CuAg5Sn2Sb2 (space group Pm) | r2SCAN | bulk modulus B_0: 72 GPa
Cu₅Ag₃ (space group Cmmm, orthorhombic) | PBEsol | mean atomic volume: 13 Å3/atom
BiTlRbCs, film with its surfaces parallel to the (010) planes, around 9 Å in thickness, indices relative to the ordered structure's axes, outermost Rb exchanged for Na | PBEsol | ionization energy: 2.2 eV
TiAuZn2 (space group F-43m), (110) surface, 4.4 Å film | rev-vdW-DF2 | N(E) within ~0.2 eV of E_F: 0.960 states/eV per atom
Rh4Al (space group I4/m), (110) surface, 12.6 Å film | PBEsol | calculated band gap: 0.0 eV
In₄IrCa(001) surface (space group Pmma, orthorhombic), 22.3 Å thick layer | HSE06 | N(E) within ~0.2 eV of E_F: 0.346 states/eV per atom
beta-Mn-type Al₂Mo₃C, Fe substituting for Mo, substitution level 1/12 | PBEsol | substitution energy: 0.3 eV
cubic lutetium pyrogermanate, Sb substituting for Ge, substitution level 1/8 | r2SCAN (remark: doubtful) | substitution energy: 3.2 eV
InAu₂Ca (space group Fm-3m, cubic), Ga substituting for Au, substitution level 1/16 | PBEsol (remark: doubtful) | substitution energy: 0.6 eV
Ru₅Si₃ (space group P6₃/mcm, hexagonal), neutral H interstitial defect, 32 atoms per supercell | TM | N(E) within ~0.4 eV of E_F: 0.686 states/eV per atom
Nb4AuSiC2 (space group P-6m2) | r2SCAN+SOC | N(E) within ~0.4 eV of E_F: 0.462 states/eV per atom
Bi2Te3, neutral Te vacancy (site 3 of 3) in a sheet, 30-atom cell | BLYP | E_vac − E_CBM: 3.8 eV
Pt₆ScMg₈(10-11) surface (space group R-3, rhombohedral), 12.3 Å thick layer | PBEsol | work function φ: 3.7 eV
4H-silver | WC | N(E) within ~0.4 eV of E_F: 0.275 states/eV per atom
Al₅InN₃As₃ (space group Cm, monoclinic) | PBEsol | N(E) within ~0.4 eV of E_F: 0.073 states/eV per atom
W₂Ti₂N₃ (space group I4/mmm, tetragonal), C substituting for N (next to 4 Ti and 2 W), substitution level 1/15 | PBEsol | N(E) within ~0.4 eV of E_F: 0.363 states/eV per atom